{"compound": "CdHgZn6Te8", "space_group": "Cm", "system": "-1.5% uniaxial strain along [010]", "method": "PET-OMAD-S (machine-learned potential)", "energy relative to the unstrained cell [meV/atom]": 1.071, "uniaxial stress, positive in tension [GPa]": -0.780}
{"compound": "GaAl6Sb4As3", "space_group": "R3m", "system": "+3% biaxial strain in the (0001) plane, other dimensions held", "method": "PET-OMAD-S (machine-learned potential)", "energy relative to the unstrained cell [meV/atom]": 18.70, "mean in-plane stress, positive in tension [GPa]": 3.560}
{"compound": "Sr4CrFeO6", "space_group": "C2/m", "system": "-1.6% uniaxial strain along [001]", "method": "DFT-PBEsol", "remark": "doubtful", "energy relative to the unstrained cell [meV/atom]": 2.441, "uniaxial stress, positive in tension [GPa]": -3.218}
{"compound": "TaNi7", "space_group": "Fm-3m", "system": "+3% uniaxial strain along [110], other dimensions held", "method": "EAM (force field)", "energy relative to the unstrained cell [meV/atom]": 9.668, "uniaxial stress, positive in tension [GPa]": 8.394}